According to PBEsol, TaHf7 [I4/mmm] has an atomic volume of 21 Å³/atom.
According to OFR2, Mg2Cu4SiGeS6Se2 [Cm] (at 10 GPa) has a calculated energy band gap of 1.4 eV.